Calculated properties

DFT-r2SCAN gives NbNi2Ir [Cmcm, orthorhombic] a ħω_p (intraband, unscreened) of 2.34 eV, a minimum principal-axis bare plasma energy ħω_p,min of 2.19 eV, a lowest plasmon energy of 15.44 eV, a total solar absorptance of an opaque surface of 37 %, a daylight transmittance of a 10 nm film of 10 % and a width of the hyperbolic region of 0.00 eV. DFT-r2SCAN predicts that Zn2Ga4Sn [C2/m] has a ħω_p (intraband, unscreened) of 8.21 eV, a minimum principal-axis bare plasma energy ħω_p,min of 7.67 eV, a lowest plasmon energy of 13.59 eV, a plasmonic quality factor −ε1/ε2 at 633 nm of 1.5, a total solar absorptance of an opaque surface of 13 % and a daylight transmittance of a 10 nm film of 8 %. DFT-r2SCAN gives La2MgPd3P4 [P-4m2, tetragonal] a ħω_p (intraband, unscreened) of 2.81 eV, a minimum principal-axis bare plasma energy ħω_p,min of 2.16 eV, a lowest plasmon energy of 16.01 eV, a total solar absorptance of an opaque surface of 52 %, a daylight transmittance of a 10 nm film of 31 % and a width of the hyperbolic region of 0.00 eV. DFT-r2SCAN predicts that Nb2Pd9Sb [P4/mmm, tetragonal] has a ħω_p (intraband, unscreened) of 2.61 eV, a minimum principal-axis bare plasma energy ħω_p,min of 1.87 eV, a lowest plasmon energy of 20.57 eV, a total solar absorptance of an opaque surface of 39 %, a daylight transmittance of a 10 nm film of 14 % and a width of the hyperbolic region of 0.00 eV. DFT-r2SCAN predicts that Ba2CoCuN [P4/mmm, tetragonal] has a ħω_p (intraband, unscreened) of 3.24 eV, a minimum principal-axis bare plasma energy ħω_p,min of 2.83 eV, a total solar absorptance of an opaque surface of 55 %, a daylight transmittance of a 10 nm film of 34 %, a width of the hyperbolic region of 0.07 eV and an avg. Im ε_inter for λ from 800 to 2500 nm of 14. DFT-r2SCAN predicts that Mg2Ga6Sn [Imm2, orthorhombic] has a ħω_p (intraband, unscreened) of 5.94 eV, a minimum principal-axis bare plasma energy ħω_p,min of 4.95 eV, a lowest plasmon energy of 13.63 eV, a plasmonic quality factor −ε1/ε2 at 633 nm of 0.61, a total solar absorptance of an opaque surface of 24 % and a daylight transmittance of a 10 nm film of 11 %. DFT-r2SCAN predicts that V4WMn5 [P4/mmm, tetragonal] has a ħω_p (intraband, unscreened) of 4.15 eV, a minimum principal-axis bare plasma energy ħω_p,min of 3.68 eV, a lowest plasmon energy of 16.33 eV, a total solar absorptance of an opaque surface of 44 %, a daylight transmittance of a 10 nm film of 24 % and a width of the hyperbolic region of 0.00 eV. DFT-r2SCAN predicts that VAl2 [I41/amd, tetragonal] has a ħω_p (intraband, unscreened) of 2.51 eV, a minimum principal-axis bare plasma energy ħω_p,min of 1.75 eV, a lowest plasmon energy of 17.78 eV, a total solar absorptance of an opaque surface of 45 %, a daylight transmittance of a 10 nm film of 29 % and a width of the hyperbolic region of 0.00 eV. DFT-r2SCAN gives GdMgPd [P-62m, hexagonal] a ħω_p (intraband, unscreened) of 3.34 eV, a minimum principal-axis bare plasma energy ħω_p,min of 2.84 eV, a lowest plasmon energy of 11.42 eV, a plasmonic quality factor −ε1/ε2 at 633 nm of 0.61, a total solar absorptance of an opaque surface of 37 % and a daylight transmittance of a 10 nm film of 35 %. DFT-r2SCAN predicts that Ni4CBi2 [I4/mmm, tetragonal] has a ħω_p (intraband, unscreened) of 4.80 eV, a minimum principal-axis bare plasma energy ħω_p,min of 4.38 eV, a lowest plasmon energy of 16.98 eV, a total solar absorptance of an opaque surface of 39 %, a daylight transmittance of a 10 nm film of 17 % and a width of the hyperbolic region of 0.00 eV. DFT-r2SCAN predicts that MoNi2Pd [P4/mmm] has a ħω_p (intraband, unscreened) of 5.95 eV, a minimum principal-axis bare plasma energy ħω_p,min of 4.93 eV, a lowest plasmon energy of 9.31 eV, a plasmonic quality factor −ε1/ε2 at 633 nm of 0.16, a total solar absorptance of an opaque surface of 30 % and a daylight transmittance of a 10 nm film of 14 %. DFT-r2SCAN predicts that dhcp La has a ħω_p (intraband, unscreened) of 3.88 eV, a minimum principal-axis bare plasma energy ħω_p,min of 3.65 eV, a lowest plasmon energy of 9.30 eV, a plasmonic quality factor −ε1/ε2 at 633 nm of 0.76, a total solar absorptance of an opaque surface of 26 % and a daylight transmittance of a 10 nm film of 19 %. DFT-r2SCAN gives TiNb3Ga2 [Cmmm, orthorhombic] a ħω_p (intraband, unscreened) of 3.74 eV, a minimum principal-axis bare plasma energy ħω_p,min of 3.14 eV, a lowest plasmon energy of 18.65 eV, a total solar absorptance of an opaque surface of 39 %, a daylight transmittance of a 10 nm film of 21 % and a width of the hyperbolic region of 0.00 eV. DFT-r2SCAN predicts that SrIrPdSi2 [I-4m2, tetragonal] has a ħω_p (intraband, unscreened) of 4.53 eV, a minimum principal-axis bare plasma energy ħω_p,min of 4.11 eV, a lowest plasmon energy of 16.17 eV, a plasmonic quality factor −ε1/ε2 at 633 nm of 0.44, a total solar absorptance of an opaque surface of 42 % and a daylight transmittance of a 10 nm film of 41 %. r2SCAN+rVV10 gives TaNbCS2 [P3m1, trigonal] a ħω_p (intraband, unscreened) of 3.98 eV, a minimum principal-axis bare plasma energy ħω_p,min of 1.09 eV, a lowest plasmon energy of 7.13 eV, a total solar absorptance of an opaque surface of 52 %, a daylight transmittance of a 10 nm film of 50 % and a width of the hyperbolic region of 0.98 eV. DFT-r2SCAN gives Pd4AuBi [C2/m, monoclinic] a ħω_p (intraband, unscreened) of 4.98 eV, a minimum principal-axis bare plasma energy ħω_p,min of 4.20 eV, a plasmonic quality factor −ε1/ε2 at 633 nm of 0.51, a total solar absorptance of an opaque surface of 35 %, a daylight transmittance of a 10 nm film of 27 % and a width of the hyperbolic region of 0.00 eV. DFT-r2SCAN predicts that Sc2Cu2In [P4/mbm, tetragonal] has a ħω_p (intraband, unscreened) of 4.10 eV, a minimum principal-axis bare plasma energy ħω_p,min of 2.88 eV, a plasmonic quality factor −ε1/ε2 at 633 nm of 0.14, a total solar absorptance of an opaque surface of 40 %, a daylight transmittance of a 10 nm film of 27 % and an avg. Im ε_inter for λ from 800 to 2500 nm of 29. r2SCAN+rVV10 predicts that SmAuBi2 [P4/nmm, tetragonal] has a ħω_p (intraband, unscreened) of 4.83 eV, a minimum principal-axis bare plasma energy ħω_p,min of 3.44 eV, a lowest plasmon energy of 13.01 eV, a plasmonic quality factor −ε1/ε2 at 633 nm of 0.22, a total solar absorptance of an opaque surface of 35 % and a daylight transmittance of a 10 nm film of 17 %. DFT-r2SCAN predicts that CaAg3In2 [C2/m, monoclinic] has a ħω_p (intraband, unscreened) of 4.74 eV, a minimum principal-axis bare plasma energy ħω_p,min of 3.62 eV, a lowest plasmon energy of 10.28 eV, a plasmonic quality factor −ε1/ε2 at 633 nm of 0.63, a total solar absorptance of an opaque surface of 29 % and a daylight transmittance of a 10 nm film of 26 %. DFT-r2SCAN predicts that BaMg2Au2Sn2 [R-3m] has a ħω_p (intraband, unscreened) of 4.06 eV, a minimum principal-axis bare plasma energy ħω_p,min of 3.11 eV, a lowest plasmon energy of 11.23 eV, a total solar absorptance of an opaque surface of 52 %, a daylight transmittance of a 10 nm film of 27 % and a width of the hyperbolic region of 0.00 eV. DFT-r2SCAN predicts that Ta2RuRh [I4/mmm] has a ħω_p (intraband, unscreened) of 6.83 eV, a minimum principal-axis bare plasma energy ħω_p,min of 6.36 eV, a lowest plasmon energy of 10.16 eV, a total solar absorptance of an opaque surface of 39 %, a daylight transmittance of a 10 nm film of 16 % and a width of the hyperbolic region of 0.00 eV. DFT-r2SCAN gives Y2PtGa3 [Fmmm, orthorhombic] a ħω_p (intraband, unscreened) of 4.06 eV, a minimum principal-axis bare plasma energy ħω_p,min of 3.14 eV, a lowest plasmon energy of 13.83 eV, a plasmonic quality factor −ε1/ε2 at 633 nm of 0.05, a total solar absorptance of an opaque surface of 43 % and a daylight transmittance of a 10 nm film of 31 %. DFT-r2SCAN gives Ca4AgInN2 [Amm2] a ħω_p (intraband, unscreened) of 2.32 eV, a minimum principal-axis bare plasma energy ħω_p,min of 0.74 eV, a lowest plasmon energy of 10.80 eV, a total solar absorptance of an opaque surface of 53 %, a daylight transmittance of a 10 nm film of 41 % and a width of the hyperbolic region of 0.28 eV. DFT-r2SCAN predicts that ScFeBC [P4/nmm, tetragonal] has a ħω_p (intraband, unscreened) of 3.73 eV, a minimum principal-axis bare plasma energy ħω_p,min of 3.55 eV, a lowest plasmon energy of 13.22 eV, a total solar absorptance of an opaque surface of 48 %, a daylight transmittance of a 10 nm film of 29 % and a width of the hyperbolic region of 0.00 eV. DFT-r2SCAN predicts that ScPdPt6 [P4/mmm, tetragonal] has a ħω_p (intraband, unscreened) of 5.23 eV, a minimum principal-axis bare plasma energy ħω_p,min of 4.39 eV, a plasmonic quality factor −ε1/ε2 at 633 nm of 0.21, a total solar absorptance of an opaque surface of 30 %, a daylight transmittance of a 10 nm film of 16 % and a width of the hyperbolic region of 0.00 eV. DFT-r2SCAN predicts that TaNb4Rh5 [P4/mmm, tetragonal] has a ħω_p (intraband, unscreened) of 7.18 eV, a minimum principal-axis bare plasma energy ħω_p,min of 6.87 eV, a lowest plasmon energy of 9.95 eV, a total solar absorptance of an opaque surface of 34 %, a daylight transmittance of a 10 nm film of 12 % and a width of the hyperbolic region of 0.00 eV. DFT-r2SCAN gives Ba2Cu3GaSn4 [P-4m2, tetragonal] a ħω_p (intraband, unscreened) of 4.37 eV, a minimum principal-axis bare plasma energy ħω_p,min of 2.56 eV, a lowest plasmon energy of 11.77 eV, a total solar absorptance of an opaque surface of 42 %, a daylight transmittance of a 10 nm film of 29 % and a width of the hyperbolic region of 0.00 eV. DFT-r2SCAN gives MgZn2-type DyOs2 a ħω_p (intraband, unscreened) of 4.05 eV, a minimum principal-axis bare plasma energy ħω_p,min of 3.83 eV, a lowest plasmon energy of 8.76 eV, a plasmonic quality factor −ε1/ε2 at 633 nm of 0.06, a total solar absorptance of an opaque surface of 37 % and a daylight transmittance of a 10 nm film of 16 %. DFT-r2SCAN predicts that Pd2Pt6In [C2/m, monoclinic] has a ħω_p (intraband, unscreened) of 6.11 eV, a minimum principal-axis bare plasma energy ħω_p,min of 5.39 eV, a plasmonic quality factor −ε1/ε2 at 633 nm of 0.79, a total solar absorptance of an opaque surface of 25 %, a daylight transmittance of a 10 nm film of 22 % and a width of the hyperbolic region of 0.00 eV. DFT-r2SCAN predicts that Ba2Pd6GaSn [C2/m, monoclinic] has a ħω_p (intraband, unscreened) of 3.10 eV, a minimum principal-axis bare plasma energy ħω_p,min of 2.69 eV, a lowest plasmon energy of 10.14 eV, a total solar absorptance of an opaque surface of 47 %, a daylight transmittance of a 10 nm film of 25 % and a width of the hyperbolic region of 0.00 eV. DFT-r2SCAN predicts that Hf5ZrN6 [C2/m, monoclinic] has a ħω_p (intraband, unscreened) of 7.80 eV, a minimum principal-axis bare plasma energy ħω_p,min of 7.58 eV, a lowest plasmon energy of 3.51 eV, an above-plasmon transparency window width of 0.05 eV, a plasmonic quality factor −ε1/ε2 at 633 nm of 9.4 and a total solar absorptance of an opaque surface of 9 %. DFT-r2SCAN predicts that YScZn4 [F-43m, cubic] has a ħω_p (intraband, unscreened) of 4.16 eV, a lowest plasmon energy of 13.46 eV, a plasmonic quality factor −ε1/ε2 at 633 nm of 0.69, a total solar absorptance of an opaque surface of 37 %, a daylight transmittance of a 10 nm film of 38 % and an avg. Im ε_inter for λ from 800 to 2500 nm of 49.